Computed values

Nb10Sn7 in P-31m by r2SCAN → electronic density of states near the Fermi level (within about 0.4 eV) 0.603 states/eV per atom
Au2LaZn2 in I4/mmm, neutral gold vacancy, 25-atom cell by r2SCAN+SOC → electronic density of states near the Fermi level (within about 0.4 eV) 0.539 states/eV per atom